VMnB₆ (#8)
functional: DFT-HSE06
ΔEf: -0.23 eV/atom

Ni₁₂CoFe₃ (#38)
functional: SevenNet-0 (machine-learned potential)
ΔEf: -0.02 eV/atom